First-principles data

Compound & System & Functional & Remark & Mixing energy relative to isostructural SnPtS2Se2 and SnZrS2Se2 sheets [meV/atom] \\
\hline
PtZrSn2S4Se4 & two-dimensional structure & r2SCAN & doubtful: the cell and its end members may not have kept one structure & 34.53 \\